First-principles data

When KI (rocksalt, Fm-3m) is measured, the band gap is 6.0 eV. HSE06@PBE predicts that CsCl-type KI has a computed band gap of 4.12 eV.
GW (G₀W₀@PBE) gives monoclinic Sn2Ge2SSe3 (Pm) (-2% (001) biaxial strain) a computed band gap of 0.43 eV.
In the lab, SnO2 (tetragonal, P42/mnm) shows a band gap of 3.6 eV. HSE06@PBE predicts that hexagonal SnO2 (P6222) has a computed band gap of 3.66 eV.
RPBE gives Au4In7Bi (Amm2) a computed band gap of 0.00 eV.
vdW-DF-cx predicts that hexagonal Cr3Fe3Sn2 (P-6m2) ([0001] axis strained by +2%, remaining dimensions unchanged) has a computed band gap of 0.00 eV.
GW (G₀W₀@PBE) predicts that tetragonal SrFCl (P4/nmm) has a computed band gap of 8.77 eV.
HSE06@PBE gives monoclinic Cd6S3Se2Te (Cm) (uniaxial strain ε = -0.5% along [100]) a computed band gap of 1.24 eV.
HSE06@PBE gives KLaHf2O6 (Fm-3m) (at 9 GPa) a computed band gap of 5.03 eV.